DFT results

Within r2SCAN ΔSCF on r2SCAN+rVV10 geometries, a Pt atom (bonded to 4 C, and to N of the surface) of intact adsorbed Pt(MeCp)Me3 on bare GaN(10-10) (coverage 1.01 per nm²) (remark: its lab check passed, but had no case like this; partly dissociated, with a bond stretched by over 18%; its calibration, in a metal, may not carry over; at best metastable, as a reacted form is lower; less sure for a transition metal in a compound) is found to have a Pt 4f7/2 core-level binding energy (CLBE, from the surface's pre-adsorption vacuum level, aligned to one measured peak) of 78.67 eV. Within r2SCAN+rVV10, the clean RuAl(110) surface with an adsorbed Fe_4 cluster (adsorbed without reacting with the surface) (remark: this method missed its lab check; the program warned about an electronic state; the slab's magnetism may be an artefact) is found to have a flat-lying to heaped or upright conversion energy of 1.46 eV. Within DD-r2SCAN, Co replacing B in c-boron nitride (M_tot = 1 μ_B at q = +1, M_tot = 2 μ_B at q = 0) (remark: such values missed their lab check) is found to have a vertical photoluminescence energy for electron capture at charge +1 of 4.88 eV, a vertical photoionization energy for electron emission from charge state 0 of 5.93 eV, a vertical optical emission energy, defect to valence band, charge 0 before capture of 0.75 eV and an optical ionization energy (vertical) for hole detrapping from charge +1 of 1.80 eV. Within r2SCAN, an O atom (bonded to 1 In, 1 Ga and 1 Zn; to 2 In, 1 Ga and 1 Zn without the defect; 3.21 Å from the defect) at an O vacancy (charge +2; the missing O was bonded to 1 In and 1 Ga; nearest metals In at 2.3 Å, Zn at 2.9 Å, Ga at 3.1 Å, In at 3.2 Å and In at 3.3 Å) in amorphous InGaZnO₄ quenched at 3 K/ps (remark: not checked against measurements; a learned potential made the glass; includes a lasting rearrangement of the glass; without the cell's charged background, about 0.2 eV higher per unit of positive charge; with the core hole its sign may differ) is found to have an initial-state O 1s binding energy relative to the average for oxygen in the defect-free film of 0.51 eV and an initial-state oxygen 1s core-electron binding energy minus that of the same atom without the defect of -0.11 eV. a parallel bilayer of CdI2-type ZnCl2 on GaS in AbbA BcA stacking (stacking written from the bottom layer up, anion sites capitalized, lattice mismatch fully accommodated by strain) was studied in LDA (remark: not checked against measurements), where its calculated band-gap energy equals 2.44 eV. Within r2SCAN+rVV10, antipolar orthorhombic (Pbca) HfO₂ co-doped with 6.25 cat.% Ba and 12.5 cat.% Ta (fully relaxed, single Hf₂₆Ta₄Ba₂O₆₄ SQS) (remark: not checked against measurements) is found to have a shortest axis of the pseudocubic unit cell of 5.026 angstrom, an intermediate axis length of the pseudocubic unit cell of 5.083 angstrom and a longest cell edge in the pseudocubic setting of 5.254 angstrom. Within LDA, an antiparallel bilayer of GaSe-type AlSe on SnS2 in AbC BaaB stacking (sites lettered from the bottom, anions in capitals, strained to a common lattice) (remark: not checked against measurements) is found to have an energy relative to AbC AccA stacking of 10.54 meV per unit cell, an interlayer spacing d (between the facing atomic planes) of 3.004 angstrom, an electrostatic potential offset between vacuum plateaus (top minus bottom) of 100.6 mV, an interlayer shear mode of rigid layers of 16.7 cm^-1 and an out-of-plane rigid-layer mode frequency of 30.8 cm^-1. Within ωB97X-D3(BJ), gaseous Al(CH3O)2(CH3) is found to have a magnitude of the dipole moment of 1.18 D. Within RPBE//rev-vdW-DF2, CH₃CH₂CH₃* → CH₃CHCH₃* + H* on the Ni/Si-terminated NiSi(010) surface (lattice parameters b < a < c) (remark: not checked against measurements) is found to have an energy change of the surface reaction, each species adsorbed on its own of -0.14 eV. hydrogen interstitial near the interface between orthorhombic Hf₀.₅Zr₀.₅O₂(100) and amorphous SiO₂ (o-Hf₀.₅Zr₀.₅O₂, d = 6.2 Å from interface 2, coordinated by 1 O for q = +1 and by 1 Hf + 1 Zr for q = -1) was studied in r2SCAN (remark: one site in one model; the H stays a proton, with its electrons on the stack's own atoms; its depth differs with its charge; the same calculation in HSE06 missed its lab check), where its effective correlation energy U_eff at charge state 0 equals -2.69 eV. Fe-substituted wurtzite GaN (4.17% cation-site substitution) (no applied stress, one SQS realization with cell contents Ga₄₆Fe₂N₄₈, uniformly poled (one domain)) was studied in HSE06 (remark: not checked against measurements), where its e33 equals 0.76 C/m2, its e31 equals -0.41 C/m2, its e15 equals -0.28 C/m2 and its e31,f equals -0.60 C/m2. The ligand transfer F* + Ga(NMe2)3 → NMe2* + GaF(NMe2)2, which hands NMe2 to a top Si atom (originally bonded to 3 N and 1 F) on β-Si₃N₄(0001) surface terminated with 6.0 F and 6.0 NH per nm² (1.50 nm^2 surface supercell) was studied in transition-state theory on rev-vdW-DF2//r2SCAN+rVV10 (remark: r2SCAN+rVV10 missed its lab check on barriers), where its log10 of the first-order rate constant in s⁻¹ for reaction of the adsorbed reactant at 150 °C equals -2.8, its log10 of the first-order rate constant in s⁻¹ for reaction of the adsorbed reactant at 250 °C equals -0.1 and its log10 of the first-order rate constant in s⁻¹ for reaction of the adsorbed reactant at 350 °C equals 1.6.